Computed values

Calculations on a dilute P impurity in N4ScTi3 (No. 65) with r²SCAN yield a heat of solution of P of 1.08 eV, a heat of solution of P at saturation of 3.01 eV and a change of volume by one atom of P of 12.1 Å³. Calculations on a dilute P impurity in Co7NiSi16 (No. 225) with r²SCAN yield a heat of solution of P of -0.22 eV, a heat of solution of P at saturation of 0.23 eV, a change of volume by one atom of P of -1.1 Å³ and an excess of the heat at saturation over that from the element of 0.45 eV. With r²SCAN, we obtain for a dilute P impurity in CaCuLaSi3 (No. 69) a heat of solution of P of -1.33 eV, a heat of solution of P at saturation of 0.90 eV, a change of volume by one atom of P of -4.5 Å³ and an excess of the heat at saturation over that from the element of 2.23 eV. With r²SCAN, we obtain for a dilute P solute in La2IrSi3 (P6/mmm) a heat of solution of P of -1.72 eV, a heat of solution of P at saturation of 1.06 eV, a change of volume by one atom of P of -3.1 Å³ and an excess of the heat at saturation over that from the element of 2.78 eV. Calculations on a dilute P impurity in Ni7PtSi8 (No. 2) with r²SCAN yield a heat of solution of P of -0.12 eV, a heat of solution of P at saturation of 0.52 eV and a change of volume by one atom of P of 0.0 Å³. Calculations on a dilute P impurity in MgSi23 (No. 223) with r²SCAN yield a heat of solution of P of -0.21 eV, a heat of solution of P at saturation of 1.39 eV and a change of volume by one atom of P of -6.0 Å³. Calculations on a dilute P solute in Ti8N5 (P-4m2) with r²SCAN yield a heat of solution of P of -0.44 eV, a heat of solution of P at saturation of 2.56 eV and a change of volume by one atom of P of 14.3 Å³. Calculations on a dilute P impurity in C3GaZr4 (No. 194) with r²SCAN yield a heat of solution of P of -2.25 eV, a heat of solution of P at saturation of 0.20 eV and a change of volume by one atom of P of -5.3 Å³. With r²SCAN, we obtain for a dilute P impurity in BN4Zr5 (No. 87) a heat of solution of P of -0.83 eV, a heat of solution of P at saturation of 2.34 eV and a change of volume by one atom of P of 12.5 Å³. With r²SCAN, we obtain for a dilute P impurity in CoHf2Si2 (No. 12) a heat of solution of P of -1.80 eV, a heat of solution of P at saturation of 0.46 eV and a change of volume by one atom of P of -2.7 Å³. With r²SCAN, we obtain for a dilute P solute in Co6AlSi (P4/mmm) a heat of solution of P of -0.88 eV, a heat of solution of P at saturation of 0.49 eV and a change of volume by one atom of P of -1.9 Å³. Calculations on a dilute P solute in Co8Pd (I4/mmm) with r²SCAN yield a heat of solution of P of -0.37 eV, a heat of solution of P at saturation of 1.73 eV and a change of volume by one atom of P of -5.8 Å³.